First-principles data

crystal, symmetry, case, method, mean distance to the nearest neighbour [Å], distance between the film's outermost nuclei [Å], shortest distance between two atoms [Å]
As2Ni2Sr, "I4/mmm, tetragonal", "(101) facet, 3.9-Å-thick slab", DFT-PBE, 2.433, 2.909, 2.296